DFT results

Crystal  Case  Theory  Remark  Result
bare (100) face of TiN  reaction Mo(PhEt)2 → Mo(PhEt)* + PhEt* (Mo(PhEt)2 = bis(ethylbenzene)molybdenum) at a full inhibitor layer of trimethoxy(propyl)silane (bound by Si(nPr)(OMe)3 → SiC5H13O2* + CH3O*; 1.7 per nm²), simulation cell cross-section 1.78 nm²  optB88-vdW//r2SCAN+rVV10  not checked against measurements; from a constrained structure, not a true saddle  ΔETS (vs. separated reactants) 3.92 eV; ETS − EIS, with the adsorbed state as initial state (IS) 4.77 eV; change in transition-state energy due to the inhibitor (inhibited − uninhibited, most favorable site on each) 4.08 eV
CH3CHCH adsorbed on Co/Si-terminated CoSi(100)  -  rev-vdW-DF2  -  net adsorbate charge (Bader partitioning of the electron density) -0.80 e; adsorbate-induced work function change, one adsorbate per 1.17 nm² -0.25 eV; highest adsorbate normal-mode frequency (harmonic approximation) 3016 cm⁻¹
isolated neutral Cu–Cs diatomic system  lowest state found, V(r)/(Z_1Z_2e²/4πε_0r)  scalar-relativistic r2SCAN  not checked against measurements  screening function at an interatomic distance of 0.3 Å 0.125; screening function at an interatomic distance of 0.35 Å 0.0979; screening function at an interatomic distance of 0.45 Å 0.0624; screening function at an interatomic distance of 0.5 Å 0.0495; screening function at an interatomic distance of 0.6 Å 0.0327; screening function at an interatomic distance of 0.7 Å 0.0225
clean Cu(111) surface  reaction HfCp(NMe2)3 → C11H22HfN3* + H* (by C-H scission; HfCp(NMe2)3 = (cyclopentadienyl)tris(dimethylamido)hafnium) at a full inhibitor layer of methanesulfonic acid (bound by MeSO3H → CH3SO3* + ½ H2; 5.4 per nm²), simulation cell cross-section 1.48 nm²  r2SCAN+rVV10  a spectator ligand has slipped on or left its metal; an unconfirmed saddle; the inhibitors move aside, over an unknown barrier; the reference layer relaxed to a lower form  Bader charge of the reacting Cu atom at the transition state 0.07 e; Bader charge of the reacting C atom at the transition state 0.56 e; Bader charge of the reacting H atom at the transition state -0.11 e